According to r2SCAN+D4, the (100) facet of silver bismuth tetraiodide (AgBiI$_{4}$) (P2/c, no. 13) has a surface energy of 0.08 J/m2.

According to vdW-DF-cx, ScTe$_{2}$ (P$\bar{3}$m1, no. 164) has a net magnetization of 0.00 μB/atom.